When InGeSe3 (space group P-31m, No. 162) (temperature: 600, bands: hse06, doping: 19) is calculated with Boltzmann transport at a constant relaxation time (r2SCAN's bands fitted to HSE06's, with spin-orbit coupling), the CRTA Seebeck coefficient α at nh = 10¹⁹ cm⁻³ and T = 600 K is 476 μV/K, the hole conductivity effective mass at 600 K and a carrier concentration of 10¹⁹ cm⁻³ is 0.90 m_e, the Fermi surface complexity factor at a hole concentration of 10¹⁹ cm⁻³ and 600 K is 3.4, the p-type PF_max (600 K, τ = 10 fs) is 32.9 μW/(cm K²), the maximum p-type power factor along the best axis at 600 K (τ = 10 fs) is 45.9 μW/(cm K²) and the p-type PF_best/PF_worst at 600 K and the optimal doping for the best axis is 1.8.

When InTe (space group P63/mmc) (temperature: 600, bands: hse06, doping: 19) is calculated with Boltzmann transport at a constant relaxation time (r2SCAN's bands fitted to HSE06's, with spin-orbit coupling), the CRTA Seebeck coefficient α at nh = 10¹⁹ cm⁻³ and T = 600 K is 262 μV/K, the hole conductivity effective mass at 600 K and a carrier concentration of 10¹⁹ cm⁻³ is 0.28 m_e, the Fermi surface complexity factor at a hole concentration of 10¹⁹ cm⁻³ and 600 K is 1.6, the p-type PF_max (600 K, τ = 10 fs) is 9.2 μW/(cm K²), the maximum p-type power factor along the best axis at 600 K (τ = 10 fs) is 18.5 μW/(cm K²) and the p-type PF_best/PF_worst at 600 K and the optimal doping for the best axis is 4.2.